compound  symmetry  system  method  remark  formation energy [eV atom⁻¹]
In$_2$SeS  P-3m1  2D sheet, layer count 1  PBE+D3  doubtful: it includes the strain energy of another functional's geometry  -0.5